Computed values

4H-CSi, carbon divacancy, 4H polytype, charge +2, on the C site with 4 Si at 1.89 Å and the C site with 4 Si at 1.88 to 1.90 Å, atom: Si with 2 C at 1.94 Å and 1 Si at 2.40 Å, 1.4 Å from the defect
functional: r2SCAN ΔSCF
remark: such values missed their lab check; the frozen core may make Si's shifts 10 to 20% too large
Si 2p XPS chemical shift vs. the equivalent site in the defect-free crystal: 0.25 eV
Si 2p core-level binding energy shift relative to the average over Si sites in the perfect crystal: 0.27 eV
initial-state contribution to the Si 2p core-level shift relative to the same site in the perfect crystal: 0.92 eV
screening contribution to the Si 2p binding-energy shift with respect to the corresponding site in the pristine crystal: -0.67 eV

Al3Ta growth on the Al-terminated Al3Ta(110) surface by thermal ALD with sequential pulses of Ta(N(CH3)2)5, Al(CH3)3 and finally H2, doses: 10 Pa for 2 s then 100 Pa for 10 s then 100 Pa for 10 s, with 5 s purges
functional: a mean-field microkinetic model on r2SCAN+rVV10//rev-vdW-DF2 (worse than guessing on published processes)
remark: this model missed its lab check; the model has no sink for the precursor's carbon, so any that stays limits growth; saturation is unsure, as dense layers rebuild the surface; no growth of Al3Ta, with solid AlN favoured; that may be false, as this functional puts deposition too far uphill; not yet steady
net Al GPC at 200 °C: 0.00 atoms/nm²
net Ta GPC at 200 °C: 0.00 atoms/nm²

otherwise hydrogen-terminated Si(001) 2x1 surface with rebonded SB-type steps, reaction BCl3(g) → BCl2* + Cl* (dissociative adsorption) at two neighbouring rebonded atoms at a step's foot (bare Si and bare Si), 4.73 nm² cell
functional: r2SCAN+rVV10
new B-Si bond length in the product: 2.00 Å
new Cl-Si bond length in the product: 2.09 Å

the second intermediate in the aqueous cleavage of the Si-H bond of Si(OSiH3)(SiH3)(OH)-H (a cluster model of silicon with oxygen) by OH⁻, 3 further explicit waters, etchant at 1 mol/L, associative path; at this point: with the bond broken and a new group on the center
functional: B3LYP-D4/C-PCM
length of the Si–H bond to the leaving group: 3.476 Å

Q³ α-cristobalite SiO2(101) surface (4.9 SiOH nm⁻²), band of the Si-Cl stretch of Cl bonded to Si (mixed with the skeletal bend at Si bonded to two C, Cl and O; one mode per cell) at the reacting site after the step O-H* + SiMe3Cl → O-SiMe2Cl* + CH4, 1.6 nm² cell
functional: r2SCAN+rVV10
remark: not checked against measurements; the product may have lower forms
IR intensity per cell with the field normal to the surface: 7.6 km/mol

amorphous phase of In-Ga-Zn-O with 5:1:6 cation stoichiometry, O atom (of a hydroxyl; neighbours In at 2.15 Å (which has 6 O), In at 2.19 Å (6 O), In at 2.37 Å (5 O); H at 0.971 Å; 0.97 Å from the defect) at interstitial H (charge +1; as a hydroxyl; nearest metals In at 2.6 Å, In at 2.6 Å, In at 2.7 Å, In at 2.8 Å and Zn at 3.5 Å)
functional: r2SCAN
remark: such values missed their lab check; a learned potential made the glass; includes a lasting rearrangement of the glass
¹⁷O quadrupolar coupling constant C_Q: -6.88 MHz
quadrupolar asymmetry parameter ηQ: 0.27

Pt (space group Fm-3m), vacancy-assisted diffusion of substitutional W on Pt sites, path: the lowest for long-range travel
functional: PBEsol
migration barrier Em: 3.02 eV

a shorted capacitor of polar (Pca21) Hf0.5Zr0.5O2 (001) between Ti-ended TiN(111) electrodes, 8 cation planes thick, ordered alloy, rock-salt TiN strained to fit the film, abrupt single-domain model, polarization counted from cubic fluorite, with 1/2 O added for each outermost cation at its top interface, at the top electrode
functional: spin-polarized r2SCAN+rVV10 on geometries relaxed without spin
remark: the same calculation in r2SCAN+rVV10 missed its lab check; includes any change in the interface's bonding
electron barrier change ΔΦn upon polarization switching (away from the electrode minus toward it): 0.20 eV

gas-phase dissociative electron attachment e⁻ + MoCl3(NEt2) → MoCl3⁻ + NEt2
functional: r2SCAN-D4//ωB97X-D3(BJ)
remark: not checked against measurements
reaction threshold energy from thermochemistry at 0 K: 0.58 eV

F_Ti in γ-TiAl(110) (Al termination, site depth 1.3 Å), indices of the four-atom cell, F relaxes off the site
functional: rev-vdW-DF2
remark: this method missed its lab check on pure metals; metastable, as a structure with a displaced host atom lies lower
F-for-Ti substitutional energy with μ(F) = E(HF, gas) − ½E(H2, gas) and μ(Ti) = E(solid Ti) per atom: 0.12 eV
energy of the impurity at this site relative to the same kind of site 4.2 Å deep (negative means more stable here): -1.36 eV

amorphous phase of In-Ga-Zn-O with 3:1:1 cation stoichiometry, O atom (bonded to 3 In and 1 Zn; 3.42 Å from the defect) at interstitial H (charge +1; as a hydroxyl; nearest metals In at 2.5 Å, Zn at 2.6 Å, In at 2.8 Å, In at 2.8 Å and Zn at 2.8 Å)
functional: LAK on r2SCAN geometries
remark: such values missed their lab check; a learned potential made the glass; includes a lasting rearrangement of the glass
¹⁷O quadrupolar coupling constant C_Q: 1.79 MHz

gas-phase reaction InH2Et → InH3 + C2H4
functional: transition-state theory on ωB97M-V//PBE0-D3(BJ)
remark: not checked against measurements
base-10 logarithm of the high-pressure limiting rate constant (in s⁻¹) at 200 °C: -4.0
base-10 logarithm of the high-pressure limiting rate constant (in s⁻¹) at 300 °C: -1.1
base-10 logarithm of the high-pressure limiting rate constant (in s⁻¹) at 400 °C: 1.0

beta-N4Si3, Mg atom occupying a Si lattice site, net spin 2 μB at charge 0 and 1 μB at charge -1
functional: HISS
mass-weighted structural difference ΔQ = (Σ mi ΔR_i²)^½ between charge states 0 and -1: 1.14 amu^½ Å
ΔR_max between charge states 0 and -1: 0.10 Å

gaseous SiMe2(tBu), name: (tert-butyl)dimethylsilicon
functional: ωB97M-V//ωB97X-D3(BJ)
energy of the optimised cation relative to the vertically ionised molecule: -1.01 eV
change in anion energy upon geometry optimization from the neutral structure: -0.57 eV

stack of monoclinic HfO2(001) on amorphous SiO2, interface 2
functional: HSE06
remark: one small model of the interface; this method missed its lab check
valence band offset (VBM of monoclinic HfO2 less that of amorphous SiO2): 0.61 eV
conduction band offset (CBM of amorphous SiO2 less that of monoclinic HfO2): 1.18 eV

InGaZnO4 in the amorphous phase, O atom (bonded to 2 Ga and 2 Zn; 3.74 Å from the defect) at an O vacancy holding one H (charge +1; as H on metal; the missing O was bonded to 1 In, 1 Ga and 1 Zn; nearest metals Ga at 2.0 Å, In at 2.3 Å, Zn at 2.5 Å, Ga at 2.8 Å and Ga at 3.2 Å)
functional: LAK on r2SCAN geometries
remark: such values missed their lab check; a learned potential made the glass
¹⁷O quadrupolar coupling constant C_Q: -2.85 MHz

elementary step CH3C(O)CHC(CH)O* + * → CH3C(O)CHC(C)O* + H* on CoSi2(111) with Si termination
functional: harmonic transition-state theory on r2SCAN+rVV10//rev-vdW-DF2
remark: the same calculation in rev-vdW-DF2 missed its lab check on barriers; the surface itself rearranges
log10 of the rate constant of the forward reaction in s⁻¹ at 200 °C: 2.4
log10 of the rate constant of the forward reaction in s⁻¹ at 300 °C: 4.3
log10 of the rate constant of the forward reaction in s⁻¹ at 400 °C: 5.7
lg(k_rev/s⁻¹) at 300 °C, site-normalised, unit coverages: 4.9

bare (110) face of RuAl, surface Al atom (bonded to 6 Ru and 4 Al, and to Al of the adsorbate; 0.1 Å below the adsorbate-free surface's top heavy atom) beside intact adsorbed AlCl3, coverage 1.00 per nm²
functional: RPBE ΔSCF on r2SCAN+rVV10 geometries
remark: its lab check passed, but had no case like this; its calibration, in a metal, may not carry over; at best metastable, as a reacted form is lower
Al 2p3/2 binding energy (referenced to the Fermi level, calibrated to one measured line): 71.93 eV

8-formula-unit anatase TiO2 cell containing 4 Ga_Ti and 2 oxygen vacancies (V_O), lowest arrangement found, stress-free, space group P1, the ideal anatase cell's axes a ≤ b, single domain at 0 K and fixed strain
functional: PBEsol
remark: the same calculation in r2SCAN+rVV10 missed its lab check; the anatase cell is probably only metastable; the anatase cell is partly reconstructed
secant permittivity along b between ±1 MV/cm: 23.3
induced polarization along b at 1 MV/cm (stiffer sense): 1.97 μC/cm²
ESD at 1 MV/cm along b (stiffer bias polarity): 0.98 J/cm³
induced dipole moment per unit volume at 1 MV/cm along the dielectrically softer sense of b: 1.98 μC/cm²
energy stored per unit volume in a 1 MV/cm field along the softer of the ±b directions: 0.99 J/cm³

bare (100) face of TiN, reaction Ru(chd)(CO)3 → C9H7O3Ru* + H* (by C-H scission, on the surface's metal atoms; Ru(chd)(CO)3 = tricarbonyl(1,3-cyclohexadiene)ruthenium) at a full inhibitor layer of acetylacetone (enol) (bound by Hacac → C5H7O2* + ½ H2; 3.4 per nm²), less one molecule per cell,, 1.78 nm² cell
functional: optB88-vdW//r2SCAN+rVV10
remark: not checked against measurements; from a constrained structure, not a true saddle
ETS relative to the separated reactants: 1.62 eV
TS energy on the inhibited surface relative to that on the uninhibited surface, each at its best site: 1.79 eV

dissociative electron capture by gaseous CH2ClI to give CH2Cl + I⁻
functional: CCSD(T)//ωB97X-D3(BJ)
remark: not checked against measurements
reaction threshold energy from thermochemistry at 0 K: -0.88 eV

gaseous AlMe2(NHMe), name: dimethyl(methylamido)aluminium
functional: B2GP-PLYP-D3(BJ)//ωB97X-D3(BJ)
remark: not checked against measurements
adiabatic IE: 8.21 eV

Zr_Nb defect at the (11-20) 180° domain wall in R3c LiNbO3, the Y wall, charge -1, defect at (0.5, 0.5, 0.5) of the non-polar parent's rhombohedral cell, one defect per 82 Å² of wall
functional: LDA on r2SCAN+rVV10 geometries
remark: not checked against measurements; uncorrected for its images' field, which can attract the wall
defect binding energy at the domain wall, where positive values favour binding: 0.078 eV
absolute energy difference between the two domains: 0.004 eV

amorphous Si2N2O, reaction Si-N + HBr → Si-Br + H-N of one molecule with one Si-N bond, at one 1.73 Å bond picked for a low transition state, with the attacked Si bonded to 1 O and 3 N, and the leaving N to 3 Si at angles of 93° and 156° to the bond, in the product
functional: r2SCAN+rVV10
remark: a learned potential made the glass; the attacked bond doesn't fully break
distance of the departing nitrogen atom from the attacked silicon atom: 1.94 Å
Si···Br separation of the attacked centre and the guest molecule's Br: 2.32 Å
d(Br_molecule–H_transferred): 3.83 Å
d(N_leaving–H_transferred): 1.03 Å

wurtzite GaN with Sc on 16.7% of the cation sites, (0001) film at -3% biaxial strain, one quasi-random Ga40Sc8N48 cell, lowest unconstrained path found for polarization reversal in 48 formula units
functional: HSE06 on r2SCAN+rVV10 geometries
remark: not checked against measurements
ferroelectric switching barrier: 106.0 meV per formula unit

*Mo(NH2)(CO) → *Mo(CO) + *NH2 on β-Mo2N(001) (Mo/N-terminated)
functional: r2SCAN+rVV10//rev-vdW-DF2
remark: this method puts whole depositions too far uphill
ΔEr (each adsorbed species calculated separately): 0.78 eV

diamond-cubic Ge, interstitial N atom
functional: r2SCAN
N–Ge nearest-neighbour bond length for charge -1: 1.80 Å

amorphous In-Ga-Zn oxide (In:Ga:Zn = 10:1:1), O atom (bonded to 3 In and 1 Ga; 3.49 Å from the defect) at interstitial H (charge -1; as a hydroxyl; nearest metals In at 2.6 Å, Ga at 2.6 Å, Ga at 2.8 Å, In at 2.8 Å and In at 3.1 Å)
functional: r2SCAN
remark: such values missed their lab check; a learned potential made the glass; it may ionize in a larger cell; metals trap two of the electrons, and in HSE06 such forms are almost never as stable as charge +1; includes a lasting rearrangement of the glass
¹⁷O quadrupolar coupling constant C_Q: 1.88 MHz
quadrupolar asymmetry parameter ηQ: 0.42

the reaction IrF2* + H* → IrF* + HF* on Al/Ir-terminated IrAl(110)
functional: harmonic transition-state theory on RPBE//rev-vdW-DF2
remark: the surface itself rearranges; a lower path, on which other bonds change too, may exist; only an estimate, as no saddle converged; further bonds break past the saddle
base-10 logarithm of the per-site forward rate constant in s⁻¹ at 200 °C and unit coverages: -3.2
base-10 logarithm of the per-site forward rate constant in s⁻¹ at 300 °C and unit coverages: -0.4
base-10 logarithm of the per-site forward rate constant in s⁻¹ at 400 °C and unit coverages: 1.5
lg(k_rev/s⁻¹) at 300 °C, site-normalised, unit coverages: 1.7

3.12 cat.% Al + 3.12 cat.% Ga co-doped tetragonal ZrO2 (P42/nmc) with compensating O vacancies on 1.56% of O sites, stress-free, one quasi-random Zr30AlGaO63 cell
functional: HSE06
remark: not checked against measurements
smallest of the three pseudocubic lattice parameters: 5.063 Å
intermediate pseudocubic lattice parameter: 5.063 Å
largest of the three pseudocubic cell lengths: 5.199 Å

Mg-Zr co-doped wurtzite GaN with 8.33% Mg and 8.33% Zr on the cation sites, stress-free, one quasi-random Ga40Mg4Zr4N48 cell
functional: r2SCAN
remark: the same calculation in r2SCAN+rVV10 missed its lab check
in-plane optical dielectric constant (perpendicular to c): 5.58
electronic contribution-only relative permittivity ε∞,33, 3 ∥ c: 5.76

tetragonal (P42/nmc) HfO2 with Al on 12.5% of the cation sites and compensating vacancies on 3.12% of the O sites, clamped to the polar phase's (001) plane at -2% biaxial strain, in its own lowest orientation, one quasi-random Hf28Al4O62 cell
functional: PBEsol
remark: not checked against measurements; the tetragonal cell is distorted, and is tetragonal only on average
smallest of the three pseudocubic lattice parameters: 4.877 Å
intermediate pseudocubic lattice parameter: 5.139 Å
largest of the three pseudocubic cell lengths: 5.208 Å